## monoclinic BiAg2LiRb3Sb [Pm]
BEEF-vdW results
remark: doubtful: it includes the strain energy of another functional's geometry
ΔE_mix vs. Pm Rb3LiAg2Bi2 and Pm Rb3LiAg2Sb2: -0.276 meV/atom